Calculated properties

formula, case, theory, remark, out-of-plane electric field in the film (negative if it opposes the polarization) [MV/cm]
a shorted capacitor of tetragonal (P4mm) BaTiO3 (001) between Au(001) electrodes, "16 cation planes thick, ending in TiO2 below and BaO above, fcc Au strained to fit the film, abrupt single-domain model, polarized toward the top interface", r2SCAN+rVV10, "not checked against measurements; sensitive to the k-mesh; a band edge is near the Fermi level in r2SCAN+rVV10, so carriers may spill into the film", 0.5
wurtzite Al₀.₆₇Sc₀.₃₃N(0001) film sandwiched between two Pt(111) electrodes under short-circuit boundary conditions, "8 cation planes thick, ordered alloy with zigzag chains of the rarer cation, at +1% biaxial strain, fcc Pt strained to fit the film, abrupt single-domain model", LDA on r2SCAN+rVV10 geometries, not checked against measurements, 1.0
polar Pca2_1 Hf₀.₅Zr₀.₅O₂(001) slab between the (110) faces of two copper electrodes shorted together, "8 cation layers, ordered cation arrangement, fcc copper pseudomorphic to the film, single ferroelectric domain, abrupt junctions, P relative to centrosymmetric cubic fluorite", r2SCAN+rVV10, not checked against measurements, 0.8
short-circuited SrRuO₃/PbTiO₃/SrRuO₃ (001) capacitor with a tetragonal P4mm film and RuO₂-terminated electrodes, "ferroelectric thickness 21 cation layers, PbO terminal planes, cubic perovskite SrRuO₃ contacts strained to match the film, ideally abrupt interfaces, one domain", TASK on r2SCAN+rVV10 geometries, "not checked against measurements; carriers spilled into the film in r2SCAN+rVV10, so barriers and fields reflect a pinned band edge, not the interface", -3.9
tetragonal (P4mm) BaTiO₃(001) sandwiched between short-circuited V(001) electrodes, "monodomain ferroelectric of 17 cation planes with TiO₂ terminations, bcc vanadium epitaxially strained to it, atomically sharp interfaces", LDA on r2SCAN+rVV10 geometries, "not checked against measurements; the electrode is strained by up to 5.9%; carriers spilled into the film in r2SCAN+rVV10, so barriers and fields reflect a pinned band edge, not the interface", -0.6
tetragonal (P4mm) BaTiO₃(001) sandwiched between short-circuited Pt(001) electrodes, "film: 17 cation layers, termination: BaO, biaxial strain: -1%, electrodes: Pt (fcc) strained to the film, model: abrupt single-domain", LDA on r2SCAN+rVV10 geometries, not checked against measurements, 1.1
a shorted capacitor of tetragonal (P4mm) BaTiO3 (001) between RuO2-ended SrRuO3(001) electrodes, "17 cation planes thick, ending in BaO, cubic perovskite SrRuO3 strained to fit the film, abrupt single-domain model, with Pb in place of all the outermost cations at its top interface, polarized toward the top interface", r2SCAN+rVV10, not checked against measurements; sensitive to spin, -2.3
short-circuited TiN(111)/Hf₀.₅Zr₀.₅O₂(001)/TiN(111) capacitor with a polar Pca2_1 film and Ti-terminated electrodes, "8 cation planes thick, ordered alloy, rock-salt TiN strained to fit the film, abrupt single-domain model, polarization counted from cubic fluorite, with 1 O removed for each outermost cation at its top interface, polarized away from the top interface", r2SCAN+rVV10, not checked against measurements; the film became distorted at an interface, -3.3
a shorted capacitor of wurtzite GaN (0001) between B-ended ZrB2(0001) electrodes, "8 cation planes thick, AlB2-type ZrB2 strained to fit the film, abrupt single-domain model", PBEsol on r2SCAN+rVV10 geometries, "not checked against measurements; sensitive to the k-mesh; a band edge is near the Fermi level in r2SCAN+rVV10, so carriers may spill into the film", 6.8
tetragonal (P4mm) BaTiO₃(001) sandwiched between short-circuited Rh(001) electrodes, "17 cation planes thick, ending in TiO2, fcc Rh strained to fit the film, abrupt single-domain model", PBEsol on r2SCAN+rVV10 geometries, "not checked against measurements; carriers spilled into the film in r2SCAN+rVV10, so barriers and fields reflect a pinned band edge, not the interface", -1.7
tetragonal (P4mm) PbTiO₃(001) sandwiched between short-circuited Pt(001) electrodes, "9 cation planes thick, ending in PbO, fcc Pt strained to fit the film, abrupt single-domain model", r2SCAN+rVV10, not checked against measurements; the film is so thin that its interfaces distort its middle, -1.6
short-circuited TiN(111)/wz-Zn₀.₆₇Mg₀.₃₃O(0001)/TiN(111) heterostructure with each electrode terminated by its N plane, "thickness = 8 cation planes, lower-concentration cation in ordered zigzag chains, misfit strain applied to the rock-salt TiN electrodes, abrupt interfaces and a single domain assumed", PBEsol on r2SCAN+rVV10 geometries, "not checked against measurements; the electrode is strained by up to 6.1%; an electrode reconstructed; a band edge is near the Fermi level in r2SCAN+rVV10, so carriers may spill into the film", 3.8